compound, space group, system, theory, result
TaHfS2Se2, "Cm, #8", -, optB88-vdW, electronic DOS in a window of about ±0.4 eV centered on the Fermi energy 0.342 states/eV per atom
YMnRuC2, I-4m2, "Mo substituting for Ru, 1 in 5", DFT-PBEsol, electronic DOS in a window of about ±0.4 eV centered on the Fermi energy 0.647 states/eV per atom; electron spin polarization in an energy window around E_F -11.03 %; net μ_spin per cell 4.075 μB; largest single-site spin moment (m_max) 0.892 μB
Nb5S2, "P-1, #2", -, DFT-r2SCAN, electronic DOS in a window of about ±0.4 eV centered on the Fermi energy 0.668 states/eV per atom
tungsten digermanide, "P6222, #180", -, optB88-vdW, electronic DOS in a window of about ±0.4 eV centered on the Fermi energy 0.367 states/eV per atom
Zn11Ca, "I41/amd, #141", "Cd substituting for Zn (site 1 of 3), 1 out of 22", r2SCAN+D4, electronic DOS in a window of about ±0.4 eV centered on the Fermi energy 0.181 states/eV per atom
Nb2MoVS8, P-6m2, "Br substituting for S (site 2 of 4), 1 in 24", HSE06+D3(BJ), electronic DOS in a window of about ±0.4 eV centered on the Fermi energy 0.224 states/eV per atom; electron spin polarization in an energy window around E_F -35.97 %; net μ_spin per cell 7.801 μB; largest single-site spin moment (m_max) 1.076 μB
Ni6PtFe7, "P4/mmm, #123", "Co substituting for Fe (site 1 of 4), x_Co = 7.14%", DFT-PBEsol, electronic DOS in a window of about ±0.4 eV centered on the Fermi energy 0.811 states/eV per atom; electron spin polarization in an energy window around E_F -35.88 %; net μ_spin per cell 44.41 μB; largest single-site spin moment (m_max) 2.796 μB
Ga2AuZr, "P4/mmm, #123", "neutral missing Ga atom, 32-atom supercell", r2SCAN+SOC, electronic DOS in a window of about ±0.4 eV centered on the Fermi energy 0.413 states/eV per atom